Simulation summary

SrBr2·H2O (Pnma, no. 62), n-type carriers by r²SCAN+SOC -> highest power factor normalised by the relaxation time at 300 K 2.6 ×10¹⁰ W/(m K² s), highest power factor normalised by the relaxation time at 600 K 8.7 ×10¹⁰ W/(m K² s), highest power factor normalised by the relaxation time at 900 K 17 ×10¹⁰ W/(m K² s)
Ba2YC2O6F3 (Pbcn, no. 60), at 300 K by r2SCAN -> Λ_median of heat-carrying phonons 20 nm, κ-weighted median phonon speed 2.4 km/s, κ-weighted median phonon relaxation time 7.7 ps
Ge2SeS (Pmc21), at 300 K by r²SCAN+rVV10 -> median vg (heat carriers, lowest-κ direction) 1.3 km/s, median τ of heat-carrying phonons along the direction of lowest κ 30 ps
SmAsO4 (I41/amd, no. 141), at 300 K by r2SCAN -> cubic force at classical thermal amplitudes (% of harmonic) 15, percentage contribution of four-phonon processes to the scattering of heat-carrying phonons 5, off-diagonal contribution to lattice thermal conductivity in percent 3